Computed values

polar o-phase (Pca21) ZrO<sub>2</sub> (101) film with 8 layers of metal ions and vacuum on both sides, polar along c, each face carrying 3 × 2 F in place of 3 O per 37 Å² / r2SCAN+rVV10 (remark: not checked against measurements; it may have no barrier to the lower form; only metastable) / deviation of the cation interplanar spacing d_1,2 from its bulk value (planes indexed from the surface with positive polarization charge): -4.7 % / deviation of the cation interplanar spacing d_2,3 from its bulk value (planes indexed from the surface with positive polarization charge): 14.9 % / deviation of the cation interplanar spacing d_3,4 from its bulk value (planes indexed from the surface with positive polarization charge): -3.5 % / deviation of the cation interplanar spacing d_4,5 from its bulk value (planes indexed from the surface with positive polarization charge): 1.1 % / deviation of the cation interplanar spacing d_5,6 from its bulk value (planes indexed from the surface with positive polarization charge): 4.8 % / deviation of the cation interplanar spacing d_6,7 from its bulk value (planes indexed from the surface with positive polarization charge): 4.0 %
polar o-phase (Pca21) HfO<sub>2</sub> (100) film with 4 layers of metal ions and vacuum on both sides, polar c axis, coverage of 2 H<sub>2</sub>O per 25 Å² on each face / r2SCAN+rVV10 (remark: not checked against measurements) / expansion (+) or contraction (−) of the 1–2 cation layer spacing relative to bulk (numbering starts at the outermost layer, both faces averaged): 0.9 % / expansion (+) or contraction (−) of the 2–3 cation layer spacing relative to bulk (numbering starts at the outermost layer, both faces averaged): 0.3 %
polar o-phase (Pca21) Hf<sub>0.5</sub>Zr<sub>0.5</sub>O<sub>2</sub> (010) film with 4 layers of metal ions and vacuum on both sides, polar axis [001], Hf planes alternating with Zr planes, O → 2 F substitution at a coverage of 2 per 27 Å² on each surface / r2SCAN+rVV10 (remark: not checked against measurements; it may have no barrier to the lower form; only metastable) / (d_1,2 − d<sub>bulk</sub>)/d<sub>bulk</sub> for cation planes numbered from the face with higher E<sub>vac</sub>: 0.4 % / (d_2,3 − d<sub>bulk</sub>)/d<sub>bulk</sub> for cation planes numbered from the face with higher E<sub>vac</sub>: -0.9 %